First-principles data

r²SCAN+rVV10 predicts that t-phase ZrO₂ (P42/nmc) with 12.5% Y (cation-site basis) and 3.12% compensating O vacancies (O-site basis) (clamped to the polar phase's (111) plane at -2% biaxial strain, in its own lowest orientation, one quasi-random Zr28Y4O62 cell) (remark: this method missed its lab check) has a mean static permittivity (at fixed strain) of 34.6, a static permittivity normal to the film (at fixed strain, with its fourfold axis at about 55° to the film's normal) of 37.0, a lowest principal static permittivity (at fixed strain) of 26.7, a middle principal static permittivity (at fixed strain) of 36.2 and a highest principal static permittivity (at fixed strain) of 41.0.

PBEsol on HSE06 geometries gives an O vacancy (charge +2; 3.6 Å into the amorphous Al2O3 from the interface at the Ga face (0001) of GaN; nearest its centre are O at 2.1 Å, Al at 2.1 Å and Al at 2.1 Å) in a stack of Al₂O₃ film on the GaN(0001) substrate (remark: atoms' shifts narrowly missed their lab check; one small model of the interface; the glass has partly ordered; includes a wider rearrangement of the stack) an initial-state O 1s binding-energy shift caused by the defect (one atom 3.0 Å from the defect's centre) of 0.69 eV, an initial-state O 1s binding-energy shift caused by the defect (one atom 3.3 Å from the defect's centre, the lower in value of 2 sorts there) of 0.27 eV, an initial-state O 1s binding-energy shift caused by the defect (one atom 3.3 Å from the defect's centre, the higher in value of 2 sorts there) of 0.78 eV, an initial-state O 1s binding-energy shift caused by the defect (one atom 3.4 Å from the defect's centre) of 0.38 eV and an initial-state Al 2p binding-energy shift caused by the defect (one atom 3.5 Å from the defect's centre) of 0.26 eV.